Simulation summary

Ca3Al2As4 in Pnnm by r²SCAN+rVV10, averaged at 300 K => mean hole mass 0.51 mₑ